First-principles data

As1 Br1 Cs1 Lu1 in No. 187, neutral bromine vacancy, 32-atom cell by BLYP (remark: doubtful: the moment doesn't fit the electron count, so bands are partly filled on this k-mesh) => net spin moment of the cell 0.556 μB, largest spin moment on one atom 0.077 μB